Calculated properties

DFT-PBEsol run on TiHfAsB (space group No. 186), on the lattice of HfTiAsP finished: compression modulus = 94 GPa
DFT-r2SCAN run on AlInTi₂ (space group No. 123) finished: E_form = -0.36 eV/atom
r²SCAN+D3(BJ) run on Ta₃SBr₇ (space group No. 8), -3% uniaxial strain along [010] finished: average volume per atom = 24.6 Å^3/atom
DFT-PBEsol run on GeBi₂Se₄ (space group No. 166), +1.6% biaxial strain in the (0001) plane finished: mean density of states in a window of roughly ±0.2 eV centred on EF = 0.423 states/eV per atom, strain energy per atom = 1.877 meV/atom, average in-plane normal stress (+ tensile, − compressive) = 0.511 GPa
Stillinger-Weber (force field) run on CdHgSSe (space group Ima2) finished: average volume per atom = 26.4 Å^3/atom
r²SCAN+D3(BJ) run on PtTiNb2S8 (space group P3m1), at 3 GPa finished: volume strain εV = -5.913 %
r²SCAN+rVV10 run on GeH2Br2 (space group C2/m) (remark: doubtful) finished: c-axis lattice parameter = 8.927 angstrom
DFT-PBEsol run on Cd2Mg3S3Se2 (space group Imm2) finished: harmonic mean of the directional hole effective masses = 0.465 m_e
optB88-vdW run on SnTaZrS₆ (space group No. 8) finished: mean density of states in a window of roughly ±0.2 eV centred on EF = 0.267 states/eV per atom
DFT (LDA) run on In₂Au₃PdCa₂ (space group No. 156), at 4 GPa finished: average volume per atom = 19.9 Å^3/atom
DFT-PBEsol run on Nb3ZrSi2Sn2 (space group P-6m2) (remark: doubtful) finished: mean density of states in a window of roughly ±0.4 eV centred on EF = 0.493 states/eV per atom
rVV10 run on C₂₂H₁₂Se₄ (space group No. 2) finished: minimum optical phonon frequency ω_min at the Γ point (imaginary modes negative) = 18.35 cm-1